compound, functional, log10(kf/s⁻¹) at 200 °C, log10(kf/s⁻¹) at 300 °C, log10(kf/s⁻¹) at 400 °C, "log₁₀(k_−1/s⁻¹), reverse step, per site with θ = 1 for each reacting adsorbate, T = 300 °C"
splitting of CHCHCHCCH* into CHCHCH* and CHC* on the RuAl(100) surface with aluminum as the outermost layer, harmonic transition-state theory on RPBE//rev-vdW-DF2, -0.3, 2.2, 4.0, 4.7